Q: What does r2SCAN+U give for Cs3NpBr6 [P21/c]?
A: The ⟨q_Bader⟩(Cs) is 0.86 e, the ⟨q_Bader⟩(Np) is 2.00 e and the ⟨q_Bader⟩(Br) is -0.77 e.

Task: estimate the HSE06 hybrid DFT result for Sr2SnBi2 [Immm].
Answer: calculated E_g 0.00 eV

Q: What does r2SCAN meta-GGA give for Sr2Rh12Si7 [P-6]?
A: The atomic volume is 15.1 Å³/atom.

Q: What does r2SCAN+rVV10 give for CsNaAg2Po2 [P-3m1]?
A: The shortest Ag–Po distance is 2.92 angstrom, the shortest Na–Ag distance is 3.13 angstrom and the shortest Cs–Po distance is 3.88 angstrom.

Q: What does r2SCAN meta-GGA give for NbMo2Cr [F-43m]?
A: The optical dielectric constant (real part, 633 nm) is -3.8 and the Im(ε) at 633 nm is 33.

Task: estimate the r2SCAN meta-GGA result for Y2Pd6Si [R-3m].
Answer: absorptive part of the interband relative permittivity at 3 eV 13 and absorptive part of the interband relative permittivity at 5 eV 6.7

Q: What does r2SCAN+rVV10 give for SrAg2NpCl8 [P-1]?
A: The valence-band effective DOS at 300 K is 3.2e+20 per cm³, the ΔE to next VB (same spin) is 0.08 eV and the ΔE to VB top of opposite spin is 0.00 eV.

Q: What does r2SCAN meta-GGA give for Sr2YCu3O7 [Pmmm]?
A: The ⟨q_Bader⟩(Sr) is 1.62 e, the ⟨q_Bader⟩(Y) is 2.23 e, the ⟨q_Bader⟩(Cu) is 1.12 e and the ⟨q_Bader⟩(O) is -1.26 e.